With DFT (r2SCAN), we obtain for orthorhombic Ca2CuSi (calcium copper silicide) (space group Amm2) a cell volume per atom of 24.1 A^3/atom.
With hybrid DFT (HSE06), we obtain for wadeite (K2ZrSi3O9) a calculated minimum vertical gap between the valence and conduction bands of 6.85 eV and a bandgap calculated with spin–orbit coupling (SOC) of 6.68 eV.